Simulation summary

[PBEsol on r²SCAN geometries] hafnium metal (Hf) (space group P6₃/mmc, no. 194), yttrium impurity atoms dissolved (remark: the same calculation in r2SCAN missed its lab check on differences between solutes): equilibrium activation energy for diffusion by the vacancy mechanism, relative to its most stable site = 3.15 eV